DFT results

r²SCAN shifted to the HSE06 gap gives BaAgInF₆ (P312, no. 149) a photon energy hν at the 1 per micron onset of direct absorption of 5.54 eV, a computed absorption onset relative to the band gap of 1.12 eV, a photon energy hν at the 10 per micron onset of direct absorption of 7.78 eV, a direct contribution to the absorption coefficient at 589 nm of 0.00 per μm and a maximum theoretical PV efficiency for a 0.5-micrometer-thick absorber (direct absorption only) of 0.0 %.
r²SCAN shifted to the HSE06 gap gives KNaS (Pnma, no. 62) a photon energy hν at the 1 per micron onset of direct absorption of 3.66 eV, a computed absorption onset relative to the band gap of 0.05 eV, a photon energy hν at the 10 per micron onset of direct absorption of 4.50 eV, a direct contribution to the absorption coefficient at 589 nm of 0.00 per μm and a maximum theoretical PV efficiency for a 0.5-micrometer-thick absorber (direct absorption only) of 0.7 %.
r²SCAN+rVV10 shifted to the HSE06 gap gives CsTlRe2O8 (P-3m1) a photon energy hν at the 1 per micron onset of direct absorption of 4.87 eV, a computed absorption onset relative to the band gap of 0.09 eV, a photon energy hν at the 10 per micron onset of direct absorption of 4.88 eV, a direct contribution to the absorption coefficient at 589 nm of 0.00 per μm and a maximum theoretical PV efficiency for a 0.5-micrometer-thick absorber (direct absorption only) of 0.0 %.
r²SCAN+U+rVV10 shifted to the HSE06 gap gives KNiRhBr6 (P312) a photon energy hν at the 1 per micron onset of direct absorption of 3.07 eV, a computed absorption onset relative to the band gap of 0.09 eV, a photon energy hν at the 10 per micron onset of direct absorption of 3.15 eV, a direct contribution to the absorption coefficient at 589 nm of 0.00 per μm and a maximum theoretical PV efficiency for a 0.5-micrometer-thick absorber (direct absorption only) of 3.7 %.
r²SCAN+rVV10 shifted to the HSE06 gap predicts that MgAl2Se4 (I-42m) has a photon energy hν at the 1 per micron onset of direct absorption of 3.27 eV, a computed absorption onset relative to the band gap of 0.15 eV, a photon energy hν at the 10 per micron onset of direct absorption of 4.57 eV, a direct contribution to the absorption coefficient at 589 nm of 0.00 per μm and a maximum theoretical PV efficiency for a 0.5-micrometer-thick absorber (direct absorption only) of 2.2 %.
r²SCAN+rVV10 shifted to the HSE06 gap predicts that C₁₃H₁₄O₅ (P2₁, no. 4) has a photon energy hν at the 1 per micron onset of direct absorption of 5.44 eV, a computed absorption onset relative to the band gap of 0.15 eV, a photon energy hν at the 10 per micron onset of direct absorption of 5.88 eV, a direct contribution to the absorption coefficient at 589 nm of 0.00 per μm and a maximum theoretical PV efficiency for a 0.5-micrometer-thick absorber (direct absorption only) of 0.0 %.
r²SCAN+rVV10 shifted to the HSE06 gap gives Na3GdI6 (C2) a photon energy hν at the 1 per micron onset of direct absorption of 4.22 eV, a computed absorption onset relative to the band gap of 0.23 eV, a photon energy hν at the 10 per micron onset of direct absorption of 5.14 eV, a direct contribution to the absorption coefficient at 589 nm of 0.00 per μm and a maximum theoretical PV efficiency for a 0.5-micrometer-thick absorber (direct absorption only) of 0.0 %.
r²SCAN+U shifted to the HSE06 gap predicts that TlUGeO₅ (C2/c, no. 15) has a photon energy hν at the 1 per micron onset of direct absorption of 3.92 eV, a computed absorption onset relative to the band gap of 0.40 eV, a photon energy hν at the 10 per micron onset of direct absorption of 5.04 eV, a direct contribution to the absorption coefficient at 589 nm of 0.00 per μm and a maximum theoretical PV efficiency for a 0.5-micrometer-thick absorber (direct absorption only) of 0.2 %.